CAN-type BPO4 with Si and a proton was studied in the DFT code (rVV10), where its Eb(NH3) equals 129 kJ mol⁻¹, its Eb(H2O) equals 69.0 kJ mol⁻¹, its Eb(PH3) equals 67.5 kJ mol⁻¹ and its Df equals 4.1 Å.